Calculated properties

[LAK on r²SCAN geometries] a-InGaZnO4 model prepared by cooling at 3 K/ps, Ga atom (bonded to 4 O; 3.85 Å from the defect) at an O vacancy holding one H (charge -1; as H on metal; the missing O was bonded to 2 In and 1 Ga; nearest metals Ga at 1.5 Å, In at 1.8 Å, In at 2.3 Å, Zn at 3.1 Å and Zn at 3.2 Å) (remark: such values missed their lab check; a learned potential made the glass; it may ionize in a larger cell; metals trap two of the electrons, and in HSE06 such forms are almost never as stable as charge +1): ⁷¹Ga quadrupole coupling C_Q (eQV_zz/h) = 23.2 MHz